{"compound": "orthorhombic (Pca2_1) Hf0.5Zr0.5O2(111) ferroelectric capacitor with Ru(0001) electrodes at zero bias", "system": "6 cation planes thick, ordered alloy, hcp Ru strained to fit the film, abrupt single-domain model, polarization counted from cubic fluorite, with 1 O removed for each outermost cation at its top interface, polarized away from the top interface", "method": "RPBE on r2SCAN+rVV10 geometries", "remark": "not checked against measurements; includes any change in the interface's reconstruction", "O extraction energy from the stoichiometric interface (μO from O2 at 0 K, no correction applied) [eV per O removed]": 3.39}
{"compound": "orthorhombic (Pca2_1) Hf0.5Zr0.5O2(001) ferroelectric capacitor with W(110) electrodes at zero bias", "system": "8 cation planes thick, ordered alloy, bcc W strained to fit the film, abrupt single-domain model, polarization counted from cubic fluorite, with 1/6 O removed for each outermost cation at its top interface, polarized toward the top interface", "method": "PBEsol with a finer k-mesh on r2SCAN+rVV10 geometries", "remark": "not checked against measurements; includes any change in the interface's reconstruction", "O extraction energy from the stoichiometric interface (μO from O2 at 0 K, no correction applied) [eV per O removed]": 4.52}